Simulation summary

r2SCAN meta-GGA predicts that In4Hf2SnO12 (P1) (remark: doubtful) has a direction-averaged hole mass m_h (harmonic mean) of 2.727 m_e.
SCC-DFTB+LJ (tight binding) gives C46H44N6O2 (P-1) (remark: doubtful) a direction-averaged hole mass m_h (harmonic mean) of 6.558 m_e.
DFT (PBEsol) predicts that RbO4Cl (P42/nmc) (remark: doubtful) has a direction-averaged hole mass m_h (harmonic mean) of 3.034 m_e.
N12 gives C7H7NO3Te (P-1) (remark: doubtful) a direction-averaged hole mass m_h (harmonic mean) of 1.905 m_e.